Calculations on a Ga atom (bonded to 4 O at 1.79 to 1.90 Å) in InGaZnO4 in a low-density amorphous state at 5.53 g/cm³ (defect-free, quenched sample 3) with r2SCAN with semicore states (remark: such values missed their lab check; a learned potential made the glass) yield a NQCC C_Q for Ga-71 of -18.5 MHz.